Relaxed structures from a DFT study of these cases:
- Nb in place of one Si atom in the top plane of the Mo/Si-terminated tetragonal MoSi2(110) surface
- Nb in place of one Si atom 2.3 Å below the Mo/Si-terminated tetragonal MoSi2(110) surface
- Nb in place of one Si atom 4.5 Å below the Mo/Si-terminated tetragonal MoSi2(110) surface

They can include metastable forms, forms that only their symmetry keeps from distorting, and reference structures, such as a clean host or a free molecule. Many lattices were held, and may come from another functional. Learned potentials proposed many of the starting structures, and made any amorphous part.

A slab (18 Mo, 1 Nb and 35 Si atoms), relaxed in rev-vdW-DF2 with the first 18 atoms held:
54
Lattice="7.8727 0 0 -3.9298 6.8142 0 0 0 24.9" pbc="T T F"
Si -0.647 1.121 5.5
Mo 1.969 1.136 5.5
Si 4.585 1.15 5.5
Mo -1.965 3.407 5.5
Si 0.651 3.421 5.5
Si 3.292 3.393 5.5
Si -3.283 5.693 5.5
Si -0.642 5.664 5.5
Mo 1.974 5.678 5.5
Mo 0 0 7.773
Si 2.616 0.014 7.773
Si -1.318 2.286 7.773
Si 1.322 2.257 7.773
Mo 3.938 2.271 7.773
Si -2.612 4.529 7.773
Mo 0.004 4.543 7.773
Si 2.62 4.557 7.773
Si 1.327 6.8 7.773
Si -0.648 1.124 10.049
Mo 1.97 1.135 10.035
Mo -1.965 3.407 10.033
Si 3.29 3.396 10.049
Si -0.645 5.667 10.049
Mo 1.974 5.677 10.035
Si 4.587 1.145 10.053
Si 0.654 3.418 10.053
Si -3.28 5.687 10.05
Si 2.622 0.005 12.322
Si -1.319 2.287 12.319
Si 1.317 2.262 12.326
Mo 3.942 2.274 12.303
Si -2.614 4.533 12.331
Mo 0.001 4.541 12.303
Si 2.626 4.548 12.322
Mo -3.928 6.81 12.301
Si 1.325 6.807 12.326
Mo 1.958 1.139 14.541
Mo 1.977 5.69 14.542
Si -0.659 1.143 14.589
Si 4.578 1.139 14.599
Mo -1.967 3.411 14.597
Si 0.665 3.422 14.599
Si 3.284 3.41 14.64
Si -3.286 5.698 14.619
Si -0.653 5.679 14.639
Mo -0.031 0.054 16.747
Mo 3.904 2.245 16.759
Si 1.32 2.268 16.844
Mo 0.045 4.559 16.759
Si 1.319 6.808 16.844
Si 2.597 0.044 16.977
Si -1.33 2.307 16.987
Si 2.604 4.589 16.978
Nb -2.627 4.555 17.069

A slab (18 Mo, 1 Nb and 35 Si atoms), relaxed in rev-vdW-DF2 with the first 18 atoms held:
54
Lattice="7.8727 0 0 -3.9298 6.8142 0 0 0 24.9" pbc="T T F"
Si -0.647 1.121 5.5
Mo 1.969 1.136 5.5
Si 4.585 1.15 5.5
Mo -1.965 3.407 5.5
Si 0.651 3.421 5.5
Si 3.292 3.393 5.5
Si -3.283 5.693 5.5
Si -0.642 5.664 5.5
Mo 1.974 5.678 5.5
Mo 0 0 7.773
Si 2.616 0.014 7.773
Si -1.318 2.286 7.773
Si 1.322 2.257 7.773
Mo 3.938 2.271 7.773
Si -2.612 4.529 7.773
Mo 0.004 4.543 7.773
Si 2.62 4.557 7.773
Si 1.327 6.8 7.773
Mo 1.97 1.135 10.041
Si 4.589 1.145 10.049
Si 7.221 1.122 10.044
Mo -1.962 3.406 10.033
Si 3.294 3.397 10.044
Mo 1.973 5.675 10.033
Si 4.592 5.686 10.05
Si 0.652 3.42 10.051
Si -0.645 5.668 10.055
Si 2.616 0.014 12.334
Mo 7.862 0 12.294
Si 1.319 2.263 12.323
Mo 3.944 2.28 12.294
Si 6.564 2.267 12.307
Si -2.597 4.545 12.333
Mo 0.009 4.534 12.311
Si 2.632 4.54 12.307
Si 1.305 6.796 12.333
Si 7.224 1.115 14.626
Mo 1.94 1.186 14.592
Si 4.62 1.185 14.598
Si 0.657 3.412 14.62
Si 3.299 3.391 14.625
Mo 5.909 3.36 14.559
Mo 2.014 5.653 14.559
Si 4.543 5.681 14.599
Nb -0.667 5.71 14.845
Mo 3.982 2.26 16.773
Mo 3.93 6.771 16.773
Si 1.338 2.23 16.908
Si 6.54 2.226 16.906
Si -2.556 4.512 16.907
Mo 0.045 4.472 16.905
Si 2.68 4.54 16.905
Si 1.314 6.744 16.906
Si 2.567 0.099 17.202

A slab (18 Mo, 1 Nb and 35 Si atoms), relaxed in rev-vdW-DF2 with the first 18 atoms held:
54
Lattice="7.8727 0 0 -3.9298 6.8142 0 0 0 24.9" pbc="T T F"
Si -0.647 1.121 5.5
Mo 1.969 1.136 5.5
Si 4.585 1.15 5.5
Mo -1.965 3.407 5.5
Si 0.651 3.421 5.5
Si 3.292 3.393 5.5
Si -3.283 5.693 5.5
Si -0.642 5.664 5.5
Mo 1.974 5.678 5.5
Mo 0 0 7.773
Si 2.616 0.014 7.773
Si -1.318 2.286 7.773
Si 1.322 2.257 7.773
Mo 3.938 2.271 7.773
Si -2.612 4.529 7.773
Mo 0.004 4.543 7.773
Si 2.62 4.557 7.773
Si 1.327 6.8 7.773
Mo 1.956 1.136 10.034
Si 4.578 1.162 10.034
Mo -1.959 3.418 10.034
Si 0.653 3.403 10.041
Si 3.289 3.398 10.048
Si -3.268 5.682 10.041
Mo 1.983 5.663 10.034
Si 7.208 1.118 10.061
Si -0.631 5.679 10.061
Si 2.567 0.012 12.326
Si -1.291 2.327 12.326
Mo 3.916 2.31 12.321
Mo -0.003 4.503 12.323
Si 2.636 4.53 12.342
Mo -3.892 6.801 12.323
Si 1.327 2.267 12.353
Si 5.251 4.53 12.353
Nb 5.24 0.014 12.454
Mo 1.959 1.12 14.596
Si 7.226 1.106 14.645
Mo -1.946 3.408 14.596
Si -0.629 5.657 14.645
Si 0.658 3.386 14.669
Si 3.299 3.38 14.669
Mo 2.006 5.622 14.66
Si -3.256 5.67 14.669
Si 4.57 1.177 14.754
Mo 3.939 2.27 16.824
Mo 0.015 4.533 16.797
Mo 3.946 6.8 16.797
Si 2.605 0.019 16.928
Si 1.331 2.225 16.942
Si -1.317 2.298 16.928
Si -2.589 4.505 16.942
Si 2.617 4.563 16.977
Si 1.347 6.766 16.976
